First-principles data

With CCSD(T)//ωB97X-D3(BJ), we obtain for the gas-phase dissociation SiH3CH2SiH2Me → SiH3CH2SiHCH3 + H (parent molecule: 1,3-disilabutane) (remark: not checked against measurements) a bond dissociation energy at 0 K of 3.94 eV.
With PBE0-D3(BJ)//ωB97X-D3(BJ), we obtain for the gas-phase dissociation Ru(PhEt)(cod) → Ru(PhEt) + cod (PhEt: ethylbenzene, cod: 1,5-cyclooctadiene) (remark: not checked against measurements) a bond dissociation energy at 0 K of 3.71 eV.
With r²SCAN-D4//ωB97X-D3(BJ), we obtain for the gas-phase dissociation SiH(NMe2) → SiH + NMe2 (remark: not checked against measurements) a bond dissociation energy at 0 K of 3.86 eV.
With r²SCAN-D4//ωB97X-D3(BJ), we obtain for the gas-phase dissociation InMe2(OMe) → InMe2 + OCH3 (remark: not checked against measurements) a bond dissociation energy at 0 K of 3.15 eV.